Calculations on the (100) facet of La₅Au₂ in C2/c with r2SCAN yield a WF of 2.50 eV.
Calculations on the (201) facet of Sc₄GeTe₃ in Cmmm with r2SCAN+rVV10 yield a WF of 3.56 eV.
Calculations on the (011̄1) facet of Pd₂Pt in P3̄m1 with r2SCAN yield a WF of 5.34 eV.
Calculations on the (101̄1) facet of MnCo₂ in P3̄m1 with r2SCAN yield a WF of 4.12 eV.
With r2SCAN, we obtain for the (101̄1) facet of Lu₂Ni₃Si in P6₃/mmc (spin polarisation off) a WF of 3.19 eV.
Calculations on the (101̄9) facet of Rh₅B₄ in P6₃/mmc with r2SCAN yield a WF of 4.88 eV.
Calculations on the (100) surface of Pr2ScSi2 in P4/mbm with r2SCAN yield a WF of 3.33 eV.
Calculations on the (0001) facet of MoAl₂ in P6₂22 with r2SCAN yield a WF of 4.33 eV.
With r2SCAN, we obtain for the (001) surface of MgGaAl in I41/amd a WF of 3.60 eV.
Calculations on the (011̄1) facet of Sc₃Mg₂Os in P3̄m1 with r2SCAN yield a WF of 3.32 eV.
Calculations on the (110) surface of orthorhombic CaVO3 in Pnma with PBEsol yield a WF of 3.46 eV.
Calculations on the (101̄7) facet of Y₂SiTe in R3̄m with r2SCAN yield a WF of 4.24 eV.
With r2SCAN+rVV10, we obtain for the (145̄0) facet of La₃Pd₄ in R3̄ a WF of 3.09 eV.
Calculations on the (111) facet of BaBi₃ in C2/m with r2SCAN yield a WF of 3.46 eV.
Calculations on the (112) facet of Ti₃VMo in P2₁/m with r2SCAN yield a WF of 4.28 eV.
With r2SCAN, we obtain for the (101̄2) facet of Nb₂Mn₃Co in P6₃/mmc a WF of 3.82 eV.
With r2SCAN, we obtain for the (111) surface of Y2AuS in Cmcm a WF of 3.06 eV.
With PBEsol, we obtain for the (31-1) surface of Zr5N2 in C2/c a WF of 3.07 eV.
With r2SCAN, we obtain for the (010) facet of Sc₂Tc₃Si₄ in P2₁/c a WF of 3.68 eV.
With r2SCAN, we obtain for the (331) surface of ScNi2Ge in Fm-3m (no spin) a WF of 3.61 eV.
With PBEsol, we obtain for the (213̄0) facet of BaNbS₃ in P6₃/mmc a WF of 4.04 eV.
Calculations on the (0001) surface of LaAu2 in P6/mmm with r2SCAN yield a WF of 3.90 eV.
With r2SCAN, we obtain for the (111) facet of orthorhombic PdSi a WF of 4.79 eV.
Calculations on the (112̄3) facet of CaYIn in P6₃/mmc with r2SCAN yield a WF of 3.13 eV.